Simulation summary

Compound; Case; Theory; Remark; Infrared intensity (per cell, field normal to the surface) [km/mol]
α-cristobalite SiO2(101) surface with 4.9 single silanol groups per nm²; band of the Mo-Cl stretch of Cl bonded to Mo (one mode per cell) at the reacting site after the step O-MoCl4* + AlEt3 → O-MoEtCl3* + AlEt2Cl (earlier: MoCl5 binds at O-H and loses Cl as HCl), cell covering 1.6 square nanometres; rev-vdW-DF2; "not checked against measurements; the product may have lower forms; less sure, as it couples to atoms that were held"; 12